## tetragonal ordered ZnTe0.5Se0.5 [P-4m2, no. 115], point defect As_{Se}
r2SCAN+rVV10, against HSE06's band edges results
min(ET − EV, EC − ET) for the deepest defect level: 0.34 eV
dopant acceptor ionisation energy from the valence-band edge: 0.34 eV